tetragonal K$_{2}$Na$_{4}$Hg$_{2}$O$_{5}$ [I4/mmm, tetragonal]; r²SCAN; mean atomic volume 19.2 Å3/atom